Q: What does r2SCAN+rVV10 shifted to the HSE06 gap give for CuO2RbTl2 (Pnnm)?
A: The calculated excess of the optical onset over the energy gap is 0.19 eV, the direct optical absorption onset E_onset at 10 μm⁻¹ is 2.80 eV, the α_direct at λ = 589 nm is 2.2 per μm and the ideal PCE at 0.5 μm absorber thickness (direct transitions only) is 25.0 %.

Task: estimate the r2SCAN result for AlTi2 (Pnma).
Answer: heat of formation -0.34 eV atom⁻¹

Q: What does r2SCAN give for CaGe2NiPt (I-4m2)?
A: The mean Bader basin volume V_Bader of Ca is 13.4 Å^3, the mean Bader basin volume V_Bader of Ni is 14.6 Å^3, the mean Bader basin volume V_Bader of Pt is 23.0 Å^3 and the mean Bader basin volume V_Bader of Ge is 18.6 Å^3.

Q: What does r2SCAN give for Al5Zn (Amm2)?
A: The spectral extent of optical hyperbolicity is 0.00 eV and the average interband dielectric loss factor ε″ over the 800–2500 nm band is 90.

Task: estimate the r2SCAN+rVV10 result for As2Sn3Te6 (P-3).
Answer: EFG Vzz (As) -10.6 ×10²¹ V/m², EFG asymmetry (As) 0.00, As NQCC (absolute value) 79.7 MHz, highest pure quadrupole resonance frequency of arsenic 39.9 MHz, EFG Vzz (Te) 44.1 ×10²¹ V/m² and EFG asymmetry (Te) 0.49

Task: estimate the r2SCAN+rVV10 shifted to the HSE06 gap result for Br2GeN2 (C2/m).
Answer: refractive index at 589 nm for light polarized nearly perpendicular to the ab plane 2.14, b-axis refractive index at 589 nm 2.25 and n(589 nm) at 9° from the a axis 2.28

Task: estimate the r2SCAN result for IrTi4Zn (C2/m).
Answer: N(EF) with SOC 0.70 per eV per atom and cohesive energy with SOC 4.87 eV atom⁻¹

Q: What does r2SCAN shifted to the HSE06 gap give for BaHgSnSr (F-43m)?
A: The n(0) is 6.09, the clamped-ion dielectric permittivity ε(∞) is 37.1, the refractive index at 589 nm is 2.61, the direct optical absorption onset E_onset at 1 μm⁻¹ is 0.70 eV, the calculated excess of the optical onset over the energy gap is 0.31 eV and the direct optical absorption onset E_onset at 10 μm⁻¹ is 0.78 eV.